Calculated properties

We ran DD-r²SCAN on an Os dopant on an In site in bixbyite indium oxide (In site type: 6 × O at mean 2.18 Å, spin polarization 3 μB at q = +2 and 2 μB at q = +1) (remark: such values missed their lab check) and found that its vertical PL energy, conduction band electron captured by the defect at q = +2 is 0.15 eV and its vertical excitation energy from the defect level to the CBM, initial charge state +1 is 1.74 eV.
When a vacancy of As next to interstitial H in zinc-blende GaAs (F-43m) (net spin 0 μB at charge +2 and 1 μB at charge +1, in a metastable form at charge +1) is calculated with HISS (remark: one charge is never the lowest (negative U); such values missed their lab check), the vertical PL energy, conduction band electron captured by the defect at q = +2 is 0.31 eV, the vertical excitation energy from the defect level to the CBM, initial charge state +1 is 1.32 eV, the vertical luminescence energy for valence-band hole capture, initial defect charge +1 is 0.40 eV and the vertical absorption energy for exciting a valence band electron to the defect at charge +2 is 1.41 eV.